DFT results

Calculations on the recoil ejection of Br from the surface of initially bare Si(100), with buckled dimers (p(2×2)), then modified (added HBr: 3.4 per nm²) (kick along the outward normal to the Br atom, which has 1 Br-Si bond to the surface and is outermost, 1.18 nm² cell at 0 K, one trajectory after a recoil of 5.01 eV) with r2SCAN molecular dynamics yield a gain in potential energy (at 16.19 fs) of 0.78 eV, a gain in potential energy (at 33.79 fs) of 1.74 eV, a gain in potential energy (at 53.59 fs) of 2.69 eV, a gain in potential energy (at 77.79 fs) of 3.49 eV and a gain in potential energy (at 110.79 fs) of 3.88 eV. With B2GP-PLYP-D3(BJ)//ωB97X-D3(BJ), we obtain for electron-impact cracking of IrO2H2 gas to IrO2H⁺ + H + 2e⁻ (remark: not checked against measurements) a thermochemical threshold energy at 0 K of 12.49 eV.